First-principles data

With PW6B95-D3(BJ)//ωB97X-D3(BJ), we obtain for gas-phase silyl group transfer between SiH₃N(CH₃)₂ and Si₂Cl₆ producing CH₃N(CH₃)SiH₂SiCl₃ and SiHCl₃ (remark: not checked against measurements) a H(TS) − H(separated reactants) at 298 K on the singlet (S = 0) surface of 182.0 kJ/mol.
With PBE0-D3(BJ)//ωB97X-D3(BJ), we obtain for the ligand-exchange pathway from GeH₄ + TiCl₄ to GeH₃Cl + TiHCl₃ in the gas phase (remark: not checked against measurements) a H(TS) − H(separated reactants) at 298 K on the singlet (S = 0) surface of 132.1 kJ/mol.